[r2SCAN ΔSCF on r2SCAN+rVV10 geometries] (111) surface of TiN with a full oxygen overlayer where the next nitrogen layer would lie and hydrogen on every third oxygen atom, Hf atom (bonded to 4 O, and to O of the surface) of intact adsorbed Hf(OMe)4, coverage 1.08 per nm² (remark: not checked against measurements; an idealized termination; less sure for a transition metal in a compound): initial-state part of the Hf 4f7/2 shift (relative to Hf bonded to 4 O in gaseous Hf(OMe)4, after adding the adsorbate-free surface's work function) = 0.92 eV
[r2SCAN ΔSCF on r2SCAN+rVV10 geometries] α-cristobalite SiO2(101) surface with 4.9 single silanol groups per nm², Hf atom (in Cl2HfO; bonded to O and 2 Cl, and to 2 O of the surface) of the adsorbed product of the step O-HfCl3* + O → O-HfOCl2* + Cl (earlier: HfCl4 binds at O-H and loses Cl as HCl), coverage 0.61 per nm² (remark: not checked against measurements; the product may have lower forms; less sure for a transition metal in a compound): initial-state part of the Hf 4f7/2 shift (relative to Hf bonded to 4 Cl in gaseous HfCl4) = -0.66 eV
[r2SCAN ΔSCF on r2SCAN+rVV10 geometries] clean (110)-oriented InP surface, Hf atom (bonded to 4 Cl, and to P of the surface) of intact adsorbed HfCl4, coverage 0.68 per nm² (remark: not checked against measurements; less sure for a transition metal in a compound): initial-state part of the Hf 4f7/2 shift (relative to Hf bonded to 4 Cl in gaseous HfCl4) = -0.29 eV
[r2SCAN ΔSCF on r2SCAN+rVV10 geometries] a-Si3N4 with 4.3 NH2/nm² and 4.3 NH/nm², Hf atom (bonded to 4 Br, and to 2 N of the surface) of intact adsorbed HfBr4, coverage 0.86 per nm² (remark: not checked against measurements; one small patch, and a learned potential made the glass; the surface is metastable, as it has a lower form; at best metastable, as a reacted form is lower; less sure for a transition metal in a compound): initial-state part of the Hf 4f7/2 shift (relative to Hf bonded to 4 Br in gaseous HfBr4) = -1.61 eV
[r2SCAN ΔSCF on r2SCAN+rVV10 geometries] dimerized Ge(100) (2×1) with a monolayer of H, one on each dimer atom, Hf atom (in C6H18HfN3; bonded to 3 N, and to Ge of the surface) of the adsorbed product of the step Ge-H* + Hf(NMe2)4 → Ge-Hf(NMe2)3* + HNMe2, coverage 0.78 per nm² (remark: not checked against measurements; the product may have lower forms; less sure for a transition metal in a compound): initial-state part of the Hf 4f7/2 shift (relative to Hf bonded to 4 N in gaseous Hf(NMe2)4) = 1.33 eV